DFT results

Q: What does optB86b-vdW give for NiAgIn2 intermetallic (P-3m1)?
A: The average DOS within approximately ±0.4 eV of the Fermi level is 0.488 states/eV per atom.

Q: What does BEEF-vdW give for the calcium cadmium copper oxide CaCdCu4O6 (Pmm2)?
A: The average DOS within approximately ±0.4 eV of the Fermi level is 0.323 states/eV per atom and the alloy formation enthalpy from the Pmmn parent compounds CaCu2O3 and CdCu2O3 is 1.675 meV atom⁻¹.

Q: What does N12 give for Ta3AlC2 MAX phase?
A: The average DOS within approximately ±0.4 eV of the Fermi level is 0.199 states/eV per atom.

Q: What does HSE06 give for TaNbW2Mo8 (P-1) (-1.2% biaxial strain in the (100) plane)?
A: The average DOS within approximately ±0.4 eV of the Fermi level is 0.381 states/eV per atom, the E_strain is 7.181 meV atom⁻¹ and the average of the two in-plane principal stresses (tension taken as positive) is -6.232 GPa.

Task: estimate the r2SCAN+SOC result for the hafnium tantalum zirconium nitride HfTa2Zr3N6 (P-6m2) (on the lattice of HfTa2Nb3N6).
Answer: average DOS within approximately ±0.4 eV of the Fermi level 0.340 states/eV per atom

Q: What does LDA give for the lanthanum indium scandium telluride LaInSc2Te2 (P4mm)?
A: The average DOS within approximately ±0.4 eV of the Fermi level is 0.893 states/eV per atom.

Task: estimate the r2SCAN-L result for the tin lead telluride Sn2PbTe3 (P6322).
Answer: average DOS within approximately ±0.4 eV of the Fermi level 0.147 states/eV per atom

Q: What does AM05 give for the calcium thallium telluride CaTl2Te4 (Cccm)?
A: The average DOS within approximately ±0.4 eV of the Fermi level is 0.232 states/eV per atom.

Q: What does LDA give for Fe3MoAl2 intermetallic (P3m1)?
A: The average DOS within approximately ±0.4 eV of the Fermi level is 0.855 states/eV per atom, the spin polarization near EF is -2.08 % and the maximum site-projected spin moment is 2.193 μB.

Task: estimate the r²SCAN result for NbMo intermetallic (Imma).
Answer: average DOS within approximately ±0.4 eV of the Fermi level 0.691 states/eV per atom and highest phonon frequency at q = 0 for the cell used in the calculation 258.8 1/cm

Q: What does r2SCAN+SOC give for the gold boride Au2B (Pnnm)?
A: The average DOS within approximately ±0.4 eV of the Fermi level is 0.306 states/eV per atom.

Q: What does r²SCAN give for the iridium carbide IrC2 (Immm)?
A: The average DOS within approximately ±0.4 eV of the Fermi level is 0.335 states/eV per atom and the highest phonon frequency at q = 0 for the cell used in the calculation is 1509 1/cm.